Calculated properties

When CuCo3PtNi3 in P-4m2 is calculated with vdW-DF-cx, the E_f is 0.02 eV atom⁻¹. We ran r2SCAN on SnHfCd4O8 in No. 10 (at 7.5 gigapascals) and found that its m_e* is 0.23 mₑ. We ran PET-OMat-S (machine-learned potential) on ReHfBa2O6 in No. 123 ([110]–[001] shear strain: +2.25%) and found that its E(ε) − E(0) is 1.682 meV atom⁻¹ and its τ_shear is 1.701 GPa. We ran PBE on Co6LiB4 in No. 187 and found that its average volume per atom is 8.6 Å3/atom. In experiments on BN (cubic, F-43m), the shear modulus is 409 GPa. In experiments on BN (phase not stated), the Young's modulus is 85.91 GPa (ceramic, 296 K, hot-pressed, parallel orientation). When boron nitride in No. 187 is calculated with rVV10, the G_H is 92.96 GPa, the Young's modulus (Voigt–Reuss–Hill average) is 227.2 GPa, the C11 is 865.0 GPa, the C12 is 190.7 GPa and the C13 is -0.97 GPa. When Al3PAsSb in No. 156 ([0001]–[11-20] shear strain: +1.5%) is calculated with GW (G₀W₀@PBE), the calculated E_gap is 1.02 eV. We ran HSE03 on Sc4LuN5 in No. 87 and found that its calculated minimum direct band gap is 1.483 eV. We ran PBE on Zr5SiN8 in No. 82 and found that its mass per unit volume is 5.201 g/cm3, its average distance from each atom to its closest neighbor is 1.938 Å, its lattice parameter along the a axis is 7.505 Å, its c-axis lattice parameter is 6.759 Å and its mean bond length between the Zr site and its 4 nearest neighbours is 2.121 Å. When Al2AsSb in No. 115 is calculated with PET-OMat-S (machine-learned potential) (remark: without LO-TO splitting), the highest-frequency Γ mode without LO–TO splitting is 348 cm-1. We ran r2SCAN on Sn2CTe6 in No. 21 (at 1 gigapascals) and found that its average volume per atom is 41.8 Å3/atom. When AlGaIn2S6 in No. 187 (at 0.5 gigapascals) is calculated with HSE06@PBE, the calculated E_gap is 1.23 eV. We ran RPBE on Mg2HgSe3 in No. 164 and found that its lowest ω_opt(Γ) (< 0 if imaginary) is -36.23 cm-1.